| Formula | Space group | Method | Result |
|---|---|---|---|
| Rb2NaGaSb2 | Ibam | r2SCAN+rVV10 | minimum gallium–antimony bond distance d_min 2.75 Å; minimum sodium–antimony bond distance d_min 3.14 Å; minimum rubidium–antimony bond distance d_min 3.59 Å |
| Ag9In2Bi | P4/mmm | DFT-r2SCAN | volume-normalised absorption cross-section of a small spherical particle in water over 400–700 nm 18 μm²/μm³; volume-normalised absorption cross-section of a small spherical particle in water over 700–1350 nm 2.2 μm²/μm³ |
| Cu₂Th₃S₇ | #173 | DFT-r2SCAN | average volume per atom 21.0 Å³/atom |
| La₂NiGa₄Sn₂ | #139 | DFT-r2SCAN | minimum nickel–gallium bond distance d_min 2.50 Å; minimum nickel–tin bond distance d_min 2.58 Å; minimum lanthanum–gallium bond distance d_min 3.26 Å |
| VTeF2 | P2/c | r2SCAN+U+rVV10 | maximum sphere-projected spin moment 2.24 μB |
| PdAlIrO₆ | #163 | DFT-r2SCAN | Pd 4d PDOS per atom integrated over occupied states 8.0; band center ε_4d − E_F of occupied Pd states -3.98 eV; Al 3p PDOS per atom integrated over occupied states 0.6; band center ε_3p − E_F of occupied Al states -5.48 eV; Ir 5d PDOS per atom integrated over occupied states 6.3; band center ε_5d − E_F of occupied Ir states -4.63 eV |
| SrCaCdBiAs | #36 | r2SCAN+rVV10 | absolute value of the nuclear quadrupole coupling constant of bismuth 389 MHz; highest pure quadrupole resonance frequency of bismuth 64.5 MHz; principal component of the electric field gradient at the arsenic site 10.8 ×10²¹ V/m²; EFG asymmetry parameter η at the As site 0.34; absolute value of the nuclear quadrupole coupling constant of arsenic 81.3 MHz; highest pure quadrupole resonance frequency of arsenic 41.4 MHz |
| C9H21AuBr5P | Cc | r2SCAN+rVV10 shifted to the HSE06 gap | long-wavelength refractive index 1.95; ε_∞ 3.81; refractive index at a wavelength of 589 nm 2.08; optical anisotropy Δn in the long-wavelength limit 0.240; birefringence at 589 nm 0.319; direct-transition absorption onset at α = 1 × 10⁴ cm⁻¹ 2.75 eV |
| RbNbCl₆ | #148 | r2SCAN+rVV10 | m_e* in the ab plane 3.7 m0; c-axis electron effective mass 4.2 m0 |
| GaCrRuO₆ | #102 | r2SCAN+U | C11 296 GPa; C12 223 GPa; C13 165 GPa; C33 461 GPa; C44 120 GPa; C66 214 GPa |
| Cs3YAc2Se6 | C2/m | r2SCAN+rVV10 | average volume per atom 36.1 Å³/atom |
| Ga₄Al₂Bi | #12 | DFT-r2SCAN | Fermi-level DOS projected onto Ga 4s orbitals (per eV per Ga atom) 0.094; Fermi-level DOS projected onto Ga 4p orbitals (per eV per Ga atom) 0.27; Fermi-level DOS projected onto Al 3p orbitals (per eV per Al atom) 0.20; Fermi-level DOS projected onto Bi 6s orbitals (per eV per Bi atom) 0.043; Fermi-level DOS projected onto Bi 6p orbitals (per eV per Bi atom) 0.51 |
| Sc₂CuZn | #123 | DFT-r2SCAN | compression modulus 89 GPa |
| CaBeNbN3 | P21/m | DFT-r2SCAN | average volume per atom 11.5 Å³/atom |
| C₁₄H₂₆NiO₆ | #2 | r2SCAN+rVV10 | hole mass m_h at 2 degrees from [11̄1] 15 m0; hole eff. mass (23° from a) 28 m0 |
| PdNTe | #14 | r2SCAN+rVV10 | Pd 4d PDOS per atom integrated over occupied states 9.2; band center ε_4d − E_F of occupied Pd states -3.46 eV; N 2p PDOS per atom integrated over occupied states 3.0; band center ε_2p − E_F of occupied N states -7.71 eV; Te 5s PDOS per atom integrated over occupied states 1.8; band center ε_5s − E_F of occupied Te states -11.99 eV |